First-principles data

formula & symmetry & case & theory & remark & result \\
\hline
Bi₆TeO₁₂ & R3̄, No. 148 & point defect Fe(Te) & r2SCAN+rVV10 with HSE06 band edges & further charges may be stable & (3−/5−) defect level below the bottom of the conduction band 0.70 eV \\
AgBiF₄ & P4/mmm, No. 123 & point defect Hᵢ & r2SCAN with HSE06 band edges & - & (+/−) defect level below the bottom of the conduction band 0.77 eV \\
alpha-Bi₂Ti₄O₁₁ & - & point defect Hᵢ & DD-RSH-CAM & - & donor ionization energy (+/0) 0.43 eV; (0/−) defect level below the bottom of the conduction band 0.31 eV \\
Ba3ZnNb2O9 & P-3m1 & Co on Zn's site & r2SCAN with HSE06 band edges & further charges may be stable & (0/−) defect level below the bottom of the conduction band 0.71 eV \\
ordered Hg₀.₅Cd₀.₅O & C2/m, No. 12 & point defect Cl(O) & r2SCAN with HSE06 band edges & further charges may be stable; The perfect crystal gains by a distortion that a defect or a carrier set off in another calculation, so it is probably unstable at 0 K, and these numbers are for the undistorted form & donor ionization energy (+/0) 0.07 eV \\
IrV3O9 & C2/c & W on V's site, site 8f at 0.12 0.1 0.18 & r2SCAN with HSE06 band edges & further charges may be stable & donor ionization energy (+/0) 0.36 eV \\
Ruddlesden-Popper Sr₂TiO₄ & - & point defect Ti(Sr) & DD-RSH-CAM & further charges may be stable & (2+/+) defect level below the bottom of the conduction band 0.74 eV \\
trigonal Y₂O₂S & - & point defect Yᵢ & r2SCAN with HSE06 band edges & - & (0/−) defect level below the bottom of the conduction band 0.17 eV; (−/2−) defect level above the top of the valence band 4.13 eV; (−/2−) defect level below the bottom of the conduction band 0.01 eV \\
orthorhombic Ba₂In₂O₅ & - & point defect Hᵢ & r2SCAN with HSE06 band edges & - & (+/−) defect level below the bottom of the conduction band 0.15 eV \\
Tm2Ti2O7 & Fd-3m & Ti on Tm's site & DD-RSH-CAM & 4f levels left out & donor ionization energy (+/0) 1.65 eV \\
Ba8In8O19 & Cm & interstitial H & r2SCAN with HSE06 band edges & - & (+/−) defect level below the bottom of the conduction band 0.62 eV \\
Sc₆MoO₁₂ & R3̄, No. 148 & point defect Scᵢ & r2SCAN with HSE06 band edges & further charges may be stable & (2+/+) defect level below the bottom of the conduction band 0.31 eV \\
Bi₂Ti₂O₇ & C2/m, No. 12 & point defect Hᵢ & DD-RSH-CAM & - & donor ionization energy (+/0) 0.93 eV; (0/−) defect level below the bottom of the conduction band 0.42 eV \\
HfZrO4 & Cmmm & Ti on Zr's site & DD-RSH-CAM & this method failed its lab check on such levels & (−/2−) defect level below the bottom of the conduction band 0.61 eV \\
MgSnO₃ & R3c, No. 161 & substitutional vanadium impurity at the Sn site & r2SCAN with HSE06 band edges & - & (0/−) defect level below the bottom of the conduction band 0.38 eV \\
h-BN & P63/mmc & Ru on B's site & HSE06 & further charges may be stable & (−/2−) defect level below the bottom of the conduction band 0.37 eV \\
ScVO₄ & Cmcm, No. 63 & point defect v(O), Wyck. 8f, x/a = 0, y/b = 0.24, z/c = 0.04 & r2SCAN with HSE06 band edges & further charges may be stable & donor ionization energy (+/0) 1.06 eV \\
Ga₂Si₂O₇ & P2₁/c, No. 14 & substitutional vanadium impurity at the Ga site & r2SCAN with HSE06 band edges & - & (0/−) defect level below the bottom of the conduction band 0.58 eV \\
α-SnO & P4/nmm, No. 129 & nearest-neighbor V(O)–K(Sn) pair & HSE06 & at or just beyond a band edge in HSE06 & (+/−) defect level below the bottom of the conduction band 0.00 eV \\
BaTi2F10 & C2/c & Nb on Ti's site & r2SCAN with HSE06 band edges & further charges may be stable & donor ionization energy (+/0) 0.79 eV \\
Ba2TiOF6 & Cc & F vacancy, site 4a at 0.32 0.46 0.05 & DD-RSH-CAM & further charges may be stable & donor ionization energy (+/0) 2.64 eV \\
Lu3B5O12 & Pmna & interstitial Lu & r2SCAN with HSE06 band edges & - & (−/2−) defect level below the bottom of the conduction band 0.06 eV \\
Ag₂Ti₄O₉ & C2/m, No. 12 & point defect Nb(Ti), site multiplicity 4, Wyckoff letter i, coordinates 0.39, 0, 0.14 & DD-RSH-CAM & further charges may be stable & donor ionization energy (+/0) 1.21 eV \\
K3Al2As3 & P21/m & interstitial Al & HSE06 & - & (0/−) defect level below the bottom of the conduction band 0.55 eV \\
chalcopyrite ZnSiSb₂ & - & point defect Tm(Zn) & r2SCAN+rVV10 with HSE06 band edges & 4f levels left out & donor ionization energy (+/0) 0.49 eV \\
MgCdO2 & R-3m & O vacancy & r2SCAN with HSE06 band edges & further charges may be stable & donor ionization energy (+/0) 0.58 eV \\
M-YNbO₄ & - & point defect F(O), Wyck. 8f, x/a = 0.16, y/b = 0.29, z/c = 0.66 & r2SCAN with HSE06 band edges & further charges may be stable & donor ionization energy (+/0) 0.97 eV; (0/−) defect level below the bottom of the conduction band 0.53 eV \\
Al2Sn(BO3)2F2 & I41/amd & Sb on Sn's site & r2SCAN with HSE06 band edges & further charges may be stable & (2−/3−) defect level below the bottom of the conduction band 0.39 eV \\
Ga₄SiO₈ & C2/m, No. 12 & point defect Cl(O), site multiplicity 4, Wyckoff letter i, coordinates 0.35, 0, 0.54 & r2SCAN with HSE06 band edges & - & (0/−) defect level below the bottom of the conduction band 0.42 eV \\
beta-Ge₃N₄ & - & point defect Geᵢ & r2SCAN with HSE06 band edges & further charges may be stable & donor ionization energy (+/0) 0.06 eV \\
Cd₃O₂S & Cc, No. 9 & point defect S(Cd), at (0, 0.08, 0), Wyckoff 4a & r2SCAN with HSE06 band edges & further charges may be stable & (4+/2+) defect level below the bottom of the conduction band 0.27 eV \\
anatase (TiO₂) & - & point defect Znᵢ & DD-RSH-CAM & further charges may be stable; this method failed its lab check on such levels & (2+/+) defect level below the bottom of the conduction band 0.43 eV \\